BaO6RuSrTi [F-43m, no. 216] by HSE → net spin moment 0.20 Bohr magnetons per atom
VWAsP [Pmn21], (010) surface, 5.7 Å film by DFT-LDA (remark: doubtful: it includes the strain energy of another functional's geometry) → surface formation energy 2.47 J m-2
Ba3Mg2Zn [P4/mmm], Ga substituting for Zn, 1 in 4 by r2SCAN+D3(BJ)-ATM → electronic DOS in a window of about ±0.4 eV centered on the Fermi energy 0.844 states/eV per atom
CrRu3(001) surface [Pmmn, no. 59], 4.6 Å film by PBEsol+DMFT → maximum dynamically screened moment of a d shell in the paramagnetic state 0.608 μ_B, largest equal-time local magnetic moment of any d shell 2.192 μ_B, mass enhancement factor 1.360
Ba2BiCu2S5(010) surface [C2/m, no. 12], 4.0 Å film by GGA-PBEsol → WF 4.33 eV
Ca2Ga2O5 [Ima2, no. 46], lead-for-calcium substitution, 1 in 8 by r2SCAN+rVV10 → ΔE_sub 4.87 eV
InGa2N3 [Pmn21], Pb substituting for In, 1 in 4 by r²SCAN → ΔE_sub 2.46 eV
Au3Cu(10-10) surface [R-3m, no. 166], 8.2 Å film by HSEsol (remark: doubtful: it includes the strain energy of another functional's geometry) → surface formation energy 1.25 J m-2
CoGa5Sr [P4/mmm, no. 123], aluminum-for-gallium substitution (12-fold site), 1 in 20 by r2SCAN+SOC → ΔE_sub 0.31 eV
GeInLa3(110) surface [Fmmm, no. 69], 5.8 Å film by GGA-PBEsol → surface formation energy 1.12 J m-2
C5Hf2NbTa2(110) surface [I4/mmm, no. 139], 9.0 Å film by HSE → electronic DOS in a window of about ±0.2 eV centered on the Fermi energy 0.166 states/eV per atom
C2Ta2Ti(110) surface [C2/c, no. 15], 13.3 Å film by r²SCAN → surface formation energy 3.47 J m-2
STa2, vanadium-for-tantalum substitution (13-fold site) in a sheet, 12.5% V by r2SCAN+D3(BJ)-ATM (remark: doubtful) → WF 4.03 eV
CaH2O2 [P-3m1, no. 164], neutral interstitial oxygen, 45-atom cell, from the pure elements by MS0 (remark: doubtful: it includes the strain energy of another functional's geometry) → energy of formation 0.87 eV
La8As3Se5 [R-3m], neutral La vacancy (next to 2 As and 4 Se), 32-atom cell by GGA-PBEsol → electronic DOS in a window of about ±0.4 eV centered on the Fermi energy 0.414 states/eV per atom
Fe3GeZr2 [P6_3/mmc, no. 194], neutral zirconium vacancy, 36-atom cell by r²SCAN → mean outward displacement of first-shell atoms from the defect site -0.039 angstrom, maximum displacement of a host atom from its unrelaxed position 0.330 angstrom